rev-vdW-DF2//r2SCAN+rVV10 gives the reaction N-AlMeCl* + NH2 → N-AlCl(NH2)* + Me (ligand's substitution by a radical; following N-H* + AlMe2Cl → N-AlMeCl* + CH4; the grafted Al is bonded to one N and one NH2 of the surface) on AlN(10-10) slab whose top Al atoms each carry one NH2 and whose top N atoms each carry one H (periodic cell with a 0.93 nm² cross section) (remark: not checked against measurements) an overall reaction energy ΔE (isolated reactants → isolated products) of -1.15 eV, a ΔE_rxn from separated reactants to products still adsorbed on the surface of -1.35 eV and an energy of desorption of the volatile reaction product of 0.20 eV.